First-principles data

When the reaction Mg(C2H5)2* → Mg vacancy + Mg(C2H5)2(g) at a top Mg atom (originally bonded to 5 F) on MgF2 surface with (110) orientation (1.58 nm² cell) is calculated with RPBE//r²SCAN+rVV10 (remark: not checked against measurements), the desorption energy of the etch product is 0.69 eV.
When an ordered monolayer of the thiol C7H8S (R-SH → RS* + H*, R = benzyl, H* on a surface anion) on clean wz-ZnO(10-10) surface (2.98 molecules per nm², 1 per cell) is calculated with r²SCAN+rVV10 on rev-vdW-DF2 geometries (remark: this kind of calculation missed its lab check; such changes were mostly too negative), the change in work function on coating (the step in the vacuum level, with no band bending) is -1.02 eV.